According to r²SCAN+U, the sodium manganese chromium fluoride NaMn2CrF8 (space group Cmmm) has a heat of formation of -3.01 eV atom⁻¹.
At the r2SCAN level, the scandium nickel iridium silicide ScNiIrSi3 (space group I4/mmm) shows an absorption cross section per unit volume of a small sphere in water from 400 to 700 nm of 13 μm²/μm³ and an absorption cross section per unit volume of a small sphere in water from 700 to 1350 nm of 6.5 μm²/μm³.
At the HSE06 level, Ni2HgTeO6 (space group R3) shows a computed minimum direct band gap of 2.39 eV and a computed fundamental gap including spin–orbit effects of 2.14 eV.
According to r²SCAN+U+rVV10, the rubidium sodium vanadium iodide RbNaVI6 (space group P312) has a magnitude of C_Q(Na) of 0.484 MHz, a position of the highest-frequency peak in the sodium NQR spectrum of 0.242 MHz, a V_zz(V) of -7.69 ×10²¹ V/m², a V-site field-gradient asymmetry parameter of 0.00, a magnitude of C_Q(V) of 9.67 MHz and a position of the highest-frequency peak in the vanadium NQR spectrum of 2.07 MHz.